DFT results

[r²SCANh] Ba2SrCaTe4 [P2/m]: volume per atom = 39.4 Å3/atom